{"compound": "α-cristobalite SiO2 cut along the (101) plane and hydroxylated to 4.9 Q³ Si–OH groups per nm²", "system": "etch step (*O)2TiF2 + HF(g) + H2O(g) → (*O)TiF3 + *OH + H2O(g) (HF breaking the Ti-O back bond, with H2O as the proton's relay; once the site has reacted with 1 HF; Ti in place of the reacting Si atom; the site also has a dative bond to *OH), simulation box with 1.63 nm² in-plane area", "method": "r²SCAN+rVV10", "newly formed Ti–F bond distance in the product state [Å]": 1.78, "newly formed O–H bond distance in the product state [Å]": 0.96}
{"compound": "(0001)-oriented α-Al2O3 with its surface hydroxylated to 15.3 bridging OH per nm²", "system": "surface O atom (bonded to H and Al, and to Al of the adsorbate; donating an H bond to O; 0.2 Å above the adsorbate-free surface's top heavy atom) beside the adsorbed product of the step O-AlEt2* + H2O → O-AlEt(OH)* + C2H6 (earlier: AlEt3 monomer binds at O-H and loses Et as C2H6), coverage = 0.73/nm2", "method": "HSE06 ΔSCF on r²SCAN+rVV10 geometries", "remark": "its lab check passed, but had no case like this; the product may have lower forms", "O 1s binding energy (referenced to the vacuum level of the adsorbate-free surface, calibrated to one measured line) [eV]": 536.15, "O 1s chemical shift referenced to the substrate's own O 1s line [eV]": 1.99}
{"compound": "F on O's site in amorphous In-Zn oxide (In:Zn = 1:5)", "system": "at an O site originally bonded to Zn at 1.96 Å, Zn at 1.98 Å, Zn at 2.00 Å, In at 2.23 Å, Fermi level at the conduction band minimum, against ½F2 and ½O2", "method": "DD-PBE0", "remark": "a learned potential made the glass; not checked against measurements; one site in one model", "E_form, charge state +1 [eV]": -0.65, "E_form, charge state -1 [eV]": 0.95}
{"compound": "N-for-O substitution in amorphous Ga-Zn oxide with 1 Ga to every 5 Zn", "system": "where the host O had bonds of 1.87 Å to Ga and 2.02, 2.03 and 2.12 Å to Zn, Fermi level at the bottom of the conduction band, with respect to 1/2 N2 and 1/2 O2", "method": "HSE06 (relaxed in HSE06)", "remark": "a learned potential made the glass; not checked against measurements, and a related check on crystals missed; one site in one model", "E_form, charge state +1 [eV]": 6.08, "E_form, charge state 0 [eV]": 4.74, "E_form, charge state -1 [eV]": 3.69}
{"compound": "YCl2(PH3) + Cl⁻ channel of DEA to gaseous YCl3(PH3)", "method": "PBE0-D3(BJ)//ωB97X-D3(BJ)", "remark": "not checked against measurements", "E_th (thermochemical, 0 K) [eV]": 2.06}
{"compound": "CH3C(CH3)C(CH3)CH3* dissociation to CH3C(CH2)C(CH3)CH3* + H* at the (10-15) surface of ruthenium", "method": "optB88-vdW//rev-vdW-DF2", "remark": "not checked against measurements", "ΔE of reaction with adsorbates at infinite separation [eV]": -0.49}
{"compound": "MoO2Br2 adsorbed on Mo(110) precovered with 5.3 Br per nm²", "system": "1.12 nm² cell", "method": "RPBE//rev-vdW-DF2", "remark": "the same calculation in rev-vdW-DF2 missed its lab check on clean surfaces; the layer rearranges into a higher form than its reference, and a lower one may exist", "binding energy to the surface (negative if bound) [eV]": -0.88}
{"compound": "polar orthorhombic (Pca21) Hf0.5Zr0.5O2 with Ge on 6.25% of the cation sites", "system": "(001) film at -1% biaxial strain, one quasi-random Hf15Zr15Ge2O64 cell, uniform polarization reversal with oxygen crossing the cation planes, through Pbcm", "method": "LDA", "remark": "not checked against measurements", "barrier height for polarization switching [meV per formula unit]": 143.7, "ΔE(reversed − initial), same dopant site occupancy [meV per formula unit]": 1.6, "P_s = ΔP/2 along the c axis [μC/cm2]": 74.3}
{"compound": "hydrolytic cleavage of the silicon–oxygen bond of the SiO2 model compound Si(OH)3-OSi(OH)3 facilitated by aqueous H3PO4", "system": "microsolvated by 3 extra waters, 1 mol/L etchant, associative route", "method": "PBE0-D3(BJ)/SMD//B3LYP-D4", "remark": "this method missed its lab check", "Gibbs free energy of association of the separated reactants into the reactant complex at 25 °C [kJ mol⁻¹]": -10.9, "ΔG_TS1 relative to the sum of the isolated reactants (Si–O bond making, T = 25 °C) [kJ mol⁻¹]": 56.4, "Gibbs energy change from the separated reactants to the first intermediate (adduct) at 25 °C [kJ mol⁻¹]": 50.4, "G(TS3) − G(separated reactants) at 25 °C for Si–O bond breaking with 2 H transfers [kJ mol⁻¹]": 88.7, "ΔG(separated reactants → product complex) at 25 °C [kJ mol⁻¹]": 6.1}
{"compound": "unsaturated bond on a C atom bonded to three Si atoms, close to the interface of SiO2 on the polar faces of 4H-SiC, model 2", "system": "0.8 Å into the 4H-SiC from interface 2, the C face, (000-1), of 4H-SiC against SiO2, total charge 0, reaction: C• + H2 → C-H + H", "method": "r²SCAN + transition-state theory with a kT/h prefactor", "remark": "one path at one site in one model; the same calculation in HSE06 missed its lab check", "log10 of the zero-point-energy-corrected forward reaction frequency in Hz (s⁻¹) at 125 °C": 3.0, "log10 of the zero-point-energy-corrected forward reaction frequency in Hz (s⁻¹) at 400 °C": 7.3, "decadic logarithm of the ZPVE-corrected rate constant of the reverse reaction in s⁻¹ at 125 °C": 5.3, "decadic logarithm of the ZPVE-corrected rate constant of the reverse reaction in s⁻¹ at 400 °C": 8.6}
{"compound": "polar Pca2₁ HfO2 with cation-site fractions of 6.25% La and 3.12% W", "system": "stress-free, Hf29La2WO64 SQS supercell, one configuration", "method": "r²SCAN+rVV10", "remark": "not checked against measurements", "a lattice parameter [Å]": 5.263, "cell parameter b [Å]": 5.062, "unit-cell edge c [Å]": 5.082}
{"compound": "amorphous mixed oxide of indium, gallium and zinc in the atomic proportions 1:4:1", "system": "Ga atom (neighbours O at 1.89, 1.94, 1.94 and 2.20 Å; H at 1.57 Å; nearest metal Ga at 2.86 Å; 1.57 Å from the defect) at an O vacancy holding two H (charge 0; as two H on metals; the missing O was bonded to 1 In and 2 Ga; nearest metals Ga at 2.1 Å, Ga at 2.4 Å, In at 2.5 Å, Ga at 2.9 Å and Ga at 3.3 Å)", "method": "r²SCAN ΔSCF", "remark": "not checked against measurements; a learned potential made the glass", "Ga 2p chemical shift in binding energy, referenced to the average of all Ga sites in the defect-free film [eV]": -0.10}
{"compound": "amorphous gallium-zinc oxide (1:2 Ga:Zn)", "system": "O atom (neighbours Ga at 1.81 Å (which has 3 O), Ga at 1.86 Å (4 O), Zn at 2.18 Å (5 O); 3.13 Å from the defect) at an O vacancy holding one H (charge 0; as H on metal; the missing O was bonded to 2 Ga and 1 Zn; nearest metals Zn at 1.6 Å, Ga at 1.8 Å, Zn at 3.0 Å, Ga at 3.0 Å and Zn at 3.4 Å)", "method": "LAK on r²SCAN geometries", "remark": "not checked against measurements; a learned potential made the glass; this form is never the stable one in HSE06", "isotropic ¹⁷O hyperfine constant a_iso [MHz]": -23.1, "smallest-magnitude principal component of the oxygen-17 hyperfine interaction [MHz]": -10.2, "¹⁷O hyperfine coupling A_yy (intermediate-magnitude principal value) [MHz]": -10.3, "¹⁷O hyperfine tensor eigenvalue of greatest magnitude [MHz]": -48.7}
{"compound": "clean NiAl(110) surface", "system": "Mo atom (bonded to 6 C) of intact adsorbed Mo(CO)6, coverage = 1.08/nm2", "method": "r²SCAN+rVV10", "remark": "at best metastable, as a reacted form is lower", "shortest Mo–C bond length [Å]": 2.01, "distance from Mo to its farthest bonded C neighbor [Å]": 2.22, "vertical position with respect to the top non-H surface atom prior to adsorption [Å]": 2.5}
{"compound": "β-Si3N4(0001) surface terminated with 6.0 OH nm⁻² and 6.0 NH nm⁻²", "system": "bis(ethylcyclopentadienyl)ruthenium adsorbed on a full inhibitor layer of (dimethylamino)trimethylsilane (bound by SiMe3(NMe2) + H* → SiC3H9* + C2H7N; 2.0 per nm²), less one molecule per cell,, 1.50 nm² of surface per supercell", "method": "transition-state theory on rev-vdW-DF2//r²SCAN+rVV10", "remark": "not checked against measurements; the slab has a lower form; with estimated vibrations", "Arrhenius activation energy of molecular desorption at 250 °C [eV]": 0.87, "log10(k_des/s⁻¹) for molecular desorption at 150 °C": 7.8, "log10(k_des/s⁻¹) for molecular desorption at 250 °C": 9.8, "log10(k_des/s⁻¹) for molecular desorption at 350 °C": 11.2}
{"compound": "gaseous MoCp(NH2)⁺", "system": "quartet, cation of: amido(cyclopentadienyl)molybdenum", "method": "ωB97X-D3(BJ)", "shortest Mo–C bond length (central atom to ligand) [Å]": 2.254, "longest center-to-ligand Mo–C distance [Å]": 2.369, "d(Mo–N) [Å]": 1.919, "Cg–Mo–N angle (Cg = Cp ring centroid) [degrees]": 155}